Simulation summary

Q: What does HSE06 give for Ga substituting for Zn in LiNbO3-type ZnGeO3 (R3c) (1 in 8)?
A: The calculated width of the largest electronic gap close to EF is 3.178 eV and the calculated gap between the highest occupied and lowest unoccupied levels is 0.000 eV.

Task: estimate the r2SCAN+SOC result for BaCaAg2Zn2 (C2/m).
Answer: average DOS within approximately ±0.4 eV of the Fermi level 0.619 states/eV per atom

Q: What does HSE06 give for the (11-20) surface of MgZn4S3Te2 (R3m) (6.0 Å film)?
A: The average nearest-neighbour interatomic distance is 2.403 angstrom, the film thickness (nucleus to nucleus) is 5.025 angstrom and the separation of the closest pair of atoms is 2.264 angstrom.

Task: estimate the r2SCAN+D4 result for the (100) surface of MgZn2S2Te (Imm2) (8.0 Å film).
Answer: E_surf 0.45 J m-2